Li4MgGa (space group P6/mmm, No. 191) by r2SCAN meta-GGA -> formation enthalpy -0.18 eV per atom
Cu3Cr4Se8 (space group Imm2, No. 44) by r2SCAN meta-GGA -> formation enthalpy -0.65 eV per atom